First-principles data

TiO<sub>2</sub> [P3<sub>2</sub>21, trigonal], (0001)-plane biaxial strain: +0.8% by PBE0 => theoretical bandgap energy 5.8 eV [experiment: unstrained TiO2 (phase not stated): band gap = 3.2 eV]
GeSi<sub>11</sub> [Cm, monoclinic] by HSE06@PBE => theoretical bandgap energy 0.9 eV
SiGe<sub>7</sub> [P-43m, cubic] by r2SCAN => theoretical bandgap energy 0.5 eV
S1 Sb2 Se1 Te1 [R3m] by B3LYP (remark: doubtful: the step to a band edge, which was taken from another method's bands, may not hold here) => theoretical bandgap energy 1.0 eV
CuFeSe<sub>2</sub> [P3m1, trigonal] by LDA => theoretical bandgap energy 0.0 eV
Hg<sub>6</sub>S<sub>2</sub>Se<sub>3</sub>Te [P3m1, trigonal] by r2SCAN => theoretical bandgap energy 0.0 eV
Ga<sub>5</sub>InN<sub>6</sub> [P3m1, trigonal], (0001)-plane biaxial strain: -0.5% by HSE06@PBE => theoretical bandgap energy 1.9 eV
KHV<sub>2</sub>O<sub>6</sub> [R3, rhombohedral], at the lattice parameters of AgHV<sub>2</sub>O<sub>6</sub> by vdW-DF-C09 => theoretical bandgap energy 2.3 eV
NaFeSn2O6 [C2/c], spins alternating (001) planes by r2SCAN => theoretical bandgap energy 2.0 eV
RbBr<sub>2</sub>Cl [P4/mmm, tetragonal] by GW (G0W0 from LDA) => theoretical bandgap energy 3.7 eV
PdHgPb<sub>4</sub> [I422, tetragonal], +2% [001] uniaxial strain, lateral dimensions fixed by WC => theoretical bandgap energy 0.0 eV
SiGe [Pm, monoclinic] by HSEsol => theoretical bandgap energy 0.9 eV [experiment: Si0.5Ge0.5 (alloy, amorphous): optical gap = 1.43 eV (film, hydrogenated a-Si,Ge:H, about 50 at.% Ge, magnetron sputtered, Tauc plot)]
monoclinic AlNbO4 [C2/m] by LAK => theoretical bandgap energy 4.2 eV
SnGeO3 [R32] by HSE06@PBE => theoretical bandgap energy 1.4 eV
In2GaAlN4 [P3m1], -1.6% biaxial strain in the (0001) plane by HSE06@PBE => theoretical bandgap energy 1.5 eV
Hf2TaS5Se [P3m1], +3% uniaxial strain along [1-100], other dimensions held by PBE => theoretical bandgap energy 0.0 eV